First-principles data

La2VPt3Si4 (space group P-4m2), Zn-on-Si substitution (site 2 of 3), substitution level 1/16 by HSEsol => DOS within ~0.4 eV of E_F 0.360 states/eV per atom, spin polarization ratio near the Fermi energy -3.86 %, max. atomic spin moment m_s 2.301 μB